DFT results

[PET-OMat-S (machine-learned potential)] Ca3PtGa3Sn2 (P31m, No. 157), Sn_Ga× defect, 27-atom supercell, referenced to the pure elements: E_form = 0.0 eV
[r2SCAN+D3(BJ)-ATM] Sn2TiO4 (P42/mbc, No. 135), Br_O defect (next to 1 Sn and 2 Ti), 1 of 16 replaced: net spin magnetisation per cell = 1 μB, maximum local spin moment = 0.358 μB
[DFT (PBEsol)] WGe2 (I4/mmm), (101) surface, 12.3 Å film: surface formation energy = 1.7 J m-2
[rev-vdW-DF2] NbTi2SnS8 (C2), sheet, 1 layer (remark: doubtful: it includes the strain energy of another functional's geometry): formation energy from the elements = -1.0 eV/atom